Computed values

## amorphous form of InGaZnO4, In atom (neighbours O at 2.05, 2.11, 2.15, 2.17 and 2.20 Å; nearest metal Zn at 3.01 Å; 2.26 Å from the defect) at an O vacancy (charge +2; the missing O was bonded to 2 In, 1 Ga and 1 Zn; nearest metals In at 2.3 Å, In at 2.3 Å, Zn at 2.5 Å, Ga at 2.9 Å and Ga at 3.2 Å)
LAK ΔSCF on r²SCAN geometries results
remark: not checked against measurements; a learned potential made the glass; without the cell's charged background, about 0.2 eV higher per unit of positive charge
In 3d core-level shift (CLS) from the mean In binding energy in the pristine film: 0.48 eV

## In-Ga-Zn oxide (amorphous, 2:1:1 metal atomic ratio), In atom (with a share of the trapped electrons; neighbours O at 2.19, 2.20, 2.23 and 2.25 Å; nearest metal In at 2.89 Å; 4.91 Å from the defect) at interstitial H (charge -1; as a hydroxyl; nearest metals Ga at 2.4 Å, Ga at 2.7 Å, In at 2.7 Å, Ga at 2.8 Å and Ga at 3.1 Å)
LAK ΔSCF on r²SCAN geometries results
remark: not checked against measurements; a learned potential made the glass; the structure isn't a minimum in HSE06; it may ionize in a larger cell; metals trap two of the electrons, and in HSE06 such forms are almost never as stable as charge +1; without the cell's charged background, about 0.2 eV higher per unit of positive charge
In 3d core-level shift (CLS) from the mean In binding energy in the pristine film: -0.51 eV

## amorphous InZnO_x (In/Zn = 2/1), In atom (with a share of the trapped electrons; neighbours O at 2.16, 2.17, 2.31 and 2.36 Å; nearest metal In at 3.04 Å; 2.89 Å from the defect) at interstitial H (charge -1; as a hydroxyl; nearest metals In at 2.3 Å, Zn at 2.3 Å, In at 2.4 Å, In at 2.5 Å and In at 2.9 Å)
HSE06 ΔSCF on r²SCAN geometries results
remark: not checked against measurements; a learned potential made the glass; it may ionize in a larger cell; metals trap two of the electrons, and in HSE06 such forms are almost never as stable as charge +1; includes a lasting rearrangement of the glass; without the cell's charged background, about 0.2 eV higher per unit of positive charge
In 3d core-level shift (CLS) from the mean In binding energy in the pristine film: -0.78 eV

## In-Ga-Zn oxide (amorphous, 3:1:1 metal atomic ratio), In atom (with a share of the trapped electrons; neighbours O at 2.11, 2.16, 2.26 and 2.28 Å; nearest metal In at 2.72 Å; 4.43 Å from the defect) at interstitial H (charge -1; as a hydroxyl; nearest metals Ga at 2.3 Å, In at 2.5 Å, In at 2.5 Å, In at 2.8 Å and Ga at 2.9 Å)
r²SCAN ΔSCF results
remark: not checked against measurements; a learned potential made the glass; it may ionize in a larger cell; metals trap two of the electrons, and in HSE06 such forms are almost never as stable as charge +1; includes a lasting rearrangement of the glass; without the cell's charged background, about 0.2 eV higher per unit of positive charge
In 3d core-level shift (CLS) from the mean In binding energy in the pristine film: -0.42 eV

## amorphous In-Ga-Zn oxide (In:Ga:Zn = 4:2:3), In atom (with a share of the trapped electrons; neighbours O at 2.09, 2.27 and 2.37 Å; nearest metal Zn at 2.74 Å; 2.63 Å from the defect) at interstitial H (charge -1; as a hydroxyl; nearest metals Zn at 2.5 Å, Zn at 2.5 Å, In at 2.6 Å, In at 2.9 Å and In at 3.0 Å)
LAK ΔSCF on r²SCAN geometries results
remark: not checked against measurements; a learned potential made the glass; it may ionize in a larger cell; metals trap two of the electrons, and in HSE06 such forms are almost never as stable as charge +1; without the cell's charged background, about 0.2 eV higher per unit of positive charge
In 3d core-level shift (CLS) from the mean In binding energy in the pristine film: -0.41 eV